Simulation summary

At the TASK level, an O vacancy near the interface of amorphous Al2O3 on amorphous In3GaZn2O8 (4.2 Å into the amorphous In3GaZn2O8 from interface 2, at a site bonded to 3 In) (remark: one site in one model; one charge is only metastable; the glass itself may hold the carrier; the defect moves or rebonds away from this site; not converged with the cell's size; a lower structure may be missing; the same calculation in HSE06 missed its lab check) shows an E(+2/+1) − E_V, with E_V of amorphous In3GaZn2O8 of 2.92 eV and an E(+2/0) − E_V, with E_V of amorphous In3GaZn2O8 of 2.09 eV.
According to TASK, an O vacancy near the interface of amorphous HfO2 on amorphous In3GaZn2O8 (2.9 Å into the amorphous In3GaZn2O8 from interface 1) (remark: one site in one model; a metastable level in HSE06; the glass itself may hold the carrier; the same calculation in HSE06 missed its lab check) has an E(+1/0) − E_V, with E_V of amorphous In3GaZn2O8 of 1.59 eV.